{"formula": "Rb2HfF4Cl2", "sg": "C2/m", "xc": "SevenNet-0 (machine-learned potential)", "modulus of rigidity (Hill average) [GPa]": 7.84, "Hill-averaged Young's modulus [GPa]": 20.08, "Voigt-Reuss-Hill Poisson ratio ν_VRH": 0.280, "polycrystalline P-wave velocity [km s⁻¹]": 2.559, "isotropic aggregate VS [km s⁻¹]": 1.415, "Debye characteristic temperature from elastic data [K]": 164.2}
{"formula": "SnHfSi2O8", "sg": "Cmmm", "xc": "PET-OMAD-S (machine-learned potential)", "modulus of rigidity (Hill average) [GPa]": 131.1, "Hill-averaged Young's modulus [GPa]": 333.6, "Voigt-Reuss-Hill Poisson ratio ν_VRH": 0.272, "polycrystalline P-wave velocity [km s⁻¹]": 7.935, "isotropic aggregate VS [km s⁻¹]": 4.442, "Debye characteristic temperature from elastic data [K]": 682.8}
{"formula": "KLiTlSb", "sg": "No. 160", "xc": "PET-OMat-S (machine-learned potential)", "modulus of rigidity (Hill average) [GPa]": 7.91, "Hill-averaged Young's modulus [GPa]": 19.99, "second-order elastic constant C11 [GPa]": 35.79, "second-order elastic constant C12 [GPa]": 11.05, "second-order elastic constant C13 [GPa]": 7.91, "second-order elastic constant C33 [GPa]": 14.74}
{"formula": "BaCuAgSnS3Se", "sg": "No. 1", "xc": "PET-MAD-S 1.6 (machine-learned potential)", "modulus of rigidity (Hill average) [GPa]": 16.80, "Hill-averaged Young's modulus [GPa]": 43.65, "frequency of the highest optical mode at Γ in the computed cell [1/cm]": 349.8, "Voigt-Reuss-Hill Poisson ratio ν_VRH": 0.299, "polycrystalline P-wave velocity [km s⁻¹]": 3.450, "isotropic aggregate VS [km s⁻¹]": 1.848}
{"formula": "Sc2TiZnC", "sg": "P4/mmm", "xc": "MACE-MPA-0 (machine-learned potential)", "modulus of rigidity (Hill average) [GPa]": 60.42, "Hill-averaged Young's modulus [GPa]": 148.9, "second-order elastic constant C11 [GPa]": 171.0, "second-order elastic constant C12 [GPa]": 35.17, "second-order elastic constant C13 [GPa]": 53.86, "second-order elastic constant C33 [GPa]": 216.0}
{"formula": "Ra4Sr2Se3S3", "sg": "No. 5", "xc": "PBEsol", "modulus of rigidity (Hill average) [GPa]": 23.58, "Hill-averaged Young's modulus [GPa]": 59.50, "frequency of the highest optical mode at Γ in the computed cell [1/cm]": 205.8, "excess enthalpy over a mechanical mixture of Immm Ra2SrS3 and Immm Ra2SrSe3 [meV atom⁻¹]": 6.158, "Voigt-Reuss-Hill Poisson ratio ν_VRH": 0.262, "polycrystalline P-wave velocity [km s⁻¹]": 3.552}
{"formula": "Nb2Ru", "sg": "No. 139", "xc": "PET-OMAD-S (machine-learned potential)", "modulus of rigidity (Hill average) [GPa]": 56.14, "Hill-averaged Young's modulus [GPa]": 154.4, "second-order elastic constant C11 [GPa]": 270.9, "second-order elastic constant C12 [GPa]": 201.4, "second-order elastic constant C13 [GPa]": 153.5, "second-order elastic constant C33 [GPa]": 296.7}
{"formula": "CdZn4Te5", "sg": "R3m", "xc": "SevenNet-l3i5 (machine-learned potential)", "modulus of rigidity (Hill average) [GPa]": 17.16, "Hill-averaged Young's modulus [GPa]": 45.25, "second-order elastic constant C11 [GPa]": 65.04, "second-order elastic constant C12 [GPa]": 32.77, "second-order elastic constant C13 [GPa]": 24.45, "second-order elastic constant C33 [GPa]": 80.47}
{"formula": "W2RuCu", "sg": "No. 65", "xc": "PET-OMAD-S (machine-learned potential)", "modulus of rigidity (Hill average) [GPa]": 98.90, "Hill-averaged Young's modulus [GPa]": 264.5, "Voigt-Reuss-Hill Poisson ratio ν_VRH": 0.337, "polycrystalline P-wave velocity [km s⁻¹]": 5.067, "isotropic aggregate VS [km s⁻¹]": 2.510, "Debye characteristic temperature from elastic data [K]": 347.4}
{"formula": "MgZn4SeS2Te2", "sg": "Cm", "xc": "SevenNet-0 (machine-learned potential)", "modulus of rigidity (Hill average) [GPa]": 16.59, "Hill-averaged Young's modulus [GPa]": 44.85, "frequency of the highest optical mode at Γ in the computed cell [1/cm]": 292.1, "excess enthalpy over a mechanical mixture of Cm MgZn4Se3Te2 and Cm MgZn4S3Te2 [meV atom⁻¹]": -6.359, "Voigt-Reuss-Hill Poisson ratio ν_VRH": 0.351, "polycrystalline P-wave velocity [km s⁻¹]": 3.995}
{"formula": "Mo4SiC2P", "sg": "No. 187", "xc": "PET-OMAD-S (machine-learned potential)", "modulus of rigidity (Hill average) [GPa]": 81.48, "Hill-averaged Young's modulus [GPa]": 217.1, "second-order elastic constant C11 [GPa]": 269.5, "second-order elastic constant C12 [GPa]": 140.2, "second-order elastic constant C13 [GPa]": 223.6, "second-order elastic constant C33 [GPa]": 357.9}
{"formula": "Sr5Mg", "sg": "P4/mmm", "xc": "PET-OMat-S (machine-learned potential)", "modulus of rigidity (Hill average) [GPa]": 7.68, "Hill-averaged Young's modulus [GPa]": 19.28, "second-order elastic constant C11 [GPa]": 24.73, "second-order elastic constant C12 [GPa]": 4.23, "second-order elastic constant C13 [GPa]": 10.48, "second-order elastic constant C33 [GPa]": 18.15}
{"formula": "AuAg2In", "sg": "Pmmm", "xc": "PET-MAD-S 1.6 (machine-learned potential)", "modulus of rigidity (Hill average) [GPa]": 17.85, "Hill-averaged Young's modulus [GPa]": 49.77, "Voigt-Reuss-Hill Poisson ratio ν_VRH": 0.395}
{"formula": "CuHg2GaTe4", "sg": "No. 121", "xc": "PBEsol", "modulus of rigidity (Hill average) [GPa]": 18.72, "Hill-averaged Young's modulus [GPa]": 49.74, "second-order elastic constant C11 [GPa]": 62.78, "second-order elastic constant C12 [GPa]": 40.29, "second-order elastic constant C13 [GPa]": 40.91, "second-order elastic constant C33 [GPa]": 65.10}
{"formula": "MgHgO2", "sg": "No. 59", "xc": "MACE-MPA-0 (machine-learned potential)", "remark": "doubtful: the cell is unstable against strain in DFT", "modulus of rigidity (Hill average) [GPa]": 36.14, "Hill-averaged Young's modulus [GPa]": 95.43, "Voigt-Reuss-Hill Poisson ratio ν_VRH": 0.320, "polycrystalline P-wave velocity [km s⁻¹]": 4.105, "isotropic aggregate VS [km s⁻¹]": 2.111, "Debye characteristic temperature from elastic data [K]": 298.2}
{"formula": "AgCuIn2Te4", "sg": "No. 121", "xc": "PET-OMat-S (machine-learned potential)", "modulus of rigidity (Hill average) [GPa]": 15.39, "Hill-averaged Young's modulus [GPa]": 40.90, "second-order elastic constant C11 [GPa]": 52.76, "second-order elastic constant C12 [GPa]": 34.22, "second-order elastic constant C13 [GPa]": 33.34, "second-order elastic constant C33 [GPa]": 50.88}
{"formula": "GaAl5As6", "sg": "Pmm2", "xc": "PET-OMAD-S (machine-learned potential)", "modulus of rigidity (Hill average) [GPa]": 36.48, "Hill-averaged Young's modulus [GPa]": 92.58, "Voigt-Reuss-Hill Poisson ratio ν_VRH": 0.269, "Vickers hardness HV from an empirical formula [GPa]": 5.509, "polycrystalline P-wave velocity [km s⁻¹]": 5.401, "isotropic aggregate VS [km s⁻¹]": 3.037}
{"formula": "Hg2ZnTe3", "sg": "No. 44", "xc": "Stillinger-Weber (force field)", "modulus of rigidity (Hill average) [GPa]": 15.87, "Hill-averaged Young's modulus [GPa]": 42.62, "Voigt-Reuss-Hill Poisson ratio ν_VRH": 0.343, "polycrystalline P-wave velocity [km s⁻¹]": 2.999, "isotropic aggregate VS [km s⁻¹]": 1.465, "Debye characteristic temperature from elastic data [K]": 154.7}
{"formula": "MgPb4Se4S", "sg": "Immm", "xc": "PET-MAD-S 1.6 (machine-learned potential)", "modulus of rigidity (Hill average) [GPa]": 24.20, "Hill-averaged Young's modulus [GPa]": 62.57, "frequency of the highest optical mode at Γ in the computed cell [1/cm]": 246.6, "Voigt-Reuss-Hill Poisson ratio ν_VRH": 0.293, "polycrystalline P-wave velocity [km s⁻¹]": 3.367, "isotropic aggregate VS [km s⁻¹]": 1.822}
{"formula": "Hf6C2O", "sg": "P-31m", "xc": "MACE-MPA-0 (machine-learned potential)", "modulus of rigidity (Hill average) [GPa]": 80.74, "Hill-averaged Young's modulus [GPa]": 208.9, "second-order elastic constant C11 [GPa]": 286.7, "second-order elastic constant C12 [GPa]": 116.8, "second-order elastic constant C13 [GPa]": 102.7, "second-order elastic constant C33 [GPa]": 299.8}
{"formula": "NaCl-type SnP", "xc": "PET-OMAD-S (machine-learned potential)", "modulus of rigidity (Hill average) [GPa]": 43.33, "Hill-averaged Young's modulus [GPa]": 109.7, "second-order elastic constant C11 [GPa]": 175.2, "second-order elastic constant C12 [GPa]": 29.45, "second-order elastic constant C44 [GPa]": 30.16, "Voigt-Reuss-Hill Poisson ratio ν_VRH": 0.266}
{"formula": "EuLiSF", "sg": "P4/nmm", "xc": "HSE06", "modulus of rigidity (Hill average) [GPa]": 33.64, "Hill-averaged Young's modulus [GPa]": 83.32, "second-order elastic constant C11 [GPa]": 113.6, "second-order elastic constant C12 [GPa]": 19.33, "second-order elastic constant C13 [GPa]": 34.06, "second-order elastic constant C33 [GPa]": 78.41}
{"formula": "TiPtHg", "sg": "No. 129", "xc": "MACE-MPA-0 (machine-learned potential)", "modulus of rigidity (Hill average) [GPa]": 27.34, "Hill-averaged Young's modulus [GPa]": 74.68, "second-order elastic constant C11 [GPa]": 120.5, "second-order elastic constant C12 [GPa]": 98.49, "second-order elastic constant C13 [GPa]": 81.49, "second-order elastic constant C33 [GPa]": 94.12}
{"formula": "Nb3Fe3Ni3InGa2", "sg": "Imm2", "xc": "MACE-MPA-0 (machine-learned potential)", "modulus of rigidity (Hill average) [GPa]": 54.01, "Hill-averaged Young's modulus [GPa]": 147.4, "frequency of the highest optical mode at Γ in the computed cell [1/cm]": 215.5, "excess enthalpy over a mechanical mixture of F-43m NbFeNiGa and F-43m NbFeNiIn [meV atom⁻¹]": 2.024, "Voigt-Reuss-Hill Poisson ratio ν_VRH": 0.364, "polycrystalline P-wave velocity [km s⁻¹]": 5.365}